DFT results

## CO14 in No. 166
r²SCAN+D3(BJ) results
E_onset (α = 10 μm⁻¹): 4.653 eV
589 nm reflectivity: 7.090 %
589 nm refractive index: 1.726
imaginary part of the refractive index at 589 nm: 0.000
193 nm refractive index: 1.454
imaginary part of the refractive index at 193 nm: 0.358

## Pb5S2SeTe2 in I4mm
HSE results
remark: doubtful
E_onset (α = 10 μm⁻¹): 1.534 eV

## ZrNaPO5 in No. 15, +2.4% isotropic strain within the (001) plane
HSE results
E_onset (α = 10 μm⁻¹): 6.375 eV
589 nm reflectivity: 7.075 %
589 nm refractive index: 1.725
imaginary part of the refractive index at 589 nm: 0.000
193 nm refractive index: 2.433
imaginary part of the refractive index at 193 nm: 0.200

## beta-beryllia, under biaxial strain of +3% in the (100) plane, other dimensions fixed
mBEEF results
E_onset (α = 10 μm⁻¹): 8.556 eV
589 nm reflectivity: 6.061 %
589 nm refractive index: 1.653
imaginary part of the refractive index at 589 nm: 0.000
193 nm refractive index: 1.786
imaginary part of the refractive index at 193 nm: 0.000
measured: unstrained BeO (bromellite (wurtzite type), P63mc): refractive index = 1.719 (at 589 nm)

## PdGeO3 in No. 12
ωB97X results
E_onset (α = 10 μm⁻¹): 8.157 eV
589 nm reflectivity: 7.738 %
589 nm refractive index: 1.771
imaginary part of the refractive index at 589 nm: 0.000
193 nm refractive index: 1.912
imaginary part of the refractive index at 193 nm: 0.000

## alpha-tin(II) selenide in No. 62
HSE results
E_onset (α = 10 μm⁻¹): 1.779 eV
589 nm reflectivity: 46.05 %
589 nm refractive index: 4.979
imaginary part of the refractive index at 589 nm: 1.079
193 nm refractive index: 1.218
imaginary part of the refractive index at 193 nm: 2.486
measured: refractive index = 3.8 (at 589 nm)

## Zn3Se2Te in No. 119, uniaxially strained by +2% along [100]
HSE results
E_onset (α = 10 μm⁻¹): 3.482 eV
589 nm reflectivity: 21.25 %
589 nm refractive index: 2.710
imaginary part of the refractive index at 589 nm: 0.022
193 nm refractive index: 2.459
imaginary part of the refractive index at 193 nm: 2.477

## Al2MgGeO6 in No. 148
r²SCAN results
E_onset (α = 10 μm⁻¹): 6.226 eV
589 nm reflectivity: 7.305 %
589 nm refractive index: 1.741
imaginary part of the refractive index at 589 nm: 0.000
193 nm refractive index: 2.041
imaginary part of the refractive index at 193 nm: 0.199

## MgZn5S6 in C222, -1% uniaxial strain along [001]
HSE results
E_onset (α = 10 μm⁻¹): 4.826 eV
589 nm reflectivity: 15.55 %
589 nm refractive index: 2.302
imaginary part of the refractive index at 589 nm: 0.000
193 nm refractive index: 3.150
imaginary part of the refractive index at 193 nm: 0.833

## kesterite Cu2ZnGeSe4
N12-SX results
E_onset (α = 10 μm⁻¹): 1.975 eV
589 nm reflectivity: 36.14 %
589 nm refractive index: 3.851
imaginary part of the refractive index at 589 nm: 0.766
193 nm refractive index: 2.571
imaginary part of the refractive index at 193 nm: 1.350

## aluminum hafnium niobium oxide AlHf2NbO8 in No. 119, -2.4% isotropic strain within the (001) plane
HSE results
E_onset (α = 10 μm⁻¹): 5.585 eV
589 nm reflectivity: 11.09 %
589 nm refractive index: 1.999
imaginary part of the refractive index at 589 nm: 0.000
193 nm refractive index: 2.437
imaginary part of the refractive index at 193 nm: 0.404

## Cd2Zn2S2SeTe in No. 42
GGA-PBEsol results
E_onset (α = 10 μm⁻¹): 2.496 eV
589 nm reflectivity: 25.33 %
589 nm refractive index: 2.998
imaginary part of the refractive index at 589 nm: 0.274
193 nm refractive index: 1.898
imaginary part of the refractive index at 193 nm: 2.031

## BiNbO4 (bismuth niobate) in No. 63, at the lattice parameters of BiVO4
HSE results
E_onset (α = 10 μm⁻¹): 4.704 eV
589 nm reflectivity: 13.63 %
589 nm refractive index: 2.170
imaginary part of the refractive index at 589 nm: 0.000
193 nm refractive index: 2.727
imaginary part of the refractive index at 193 nm: 1.050

## strontium zirconium titanium oxide Sr2ZrTiO6 in No. 123, at the lattice parameters of Ba2ZrTiO6
GGA-PBEsol results
E_onset (α = 10 μm⁻¹): 3.016 eV
589 nm reflectivity: 19.46 %
589 nm refractive index: 2.579
imaginary part of the refractive index at 589 nm: 0.010
193 nm refractive index: 2.171
imaginary part of the refractive index at 193 nm: 1.395

## yttrium gallium oxide Y3GaO6 in No. 36
mBJ results
E_onset (α = 10 μm⁻¹): 6.467 eV
589 nm reflectivity: 9.075 %
589 nm refractive index: 1.862
imaginary part of the refractive index at 589 nm: 0.000
193 nm refractive index: 2.435
imaginary part of the refractive index at 193 nm: 0.133

## ScGeIO6 in No. 149
MS-B86bl results
remark: doubtful: the cell's symmetry or starting geometry may have kept it from a lower structure
E_onset (α = 10 μm⁻¹): 2.273 eV
589 nm reflectivity: 19.84 %
589 nm refractive index: 2.547
imaginary part of the refractive index at 589 nm: 0.356
193 nm refractive index: 2.386
imaginary part of the refractive index at 193 nm: 1.020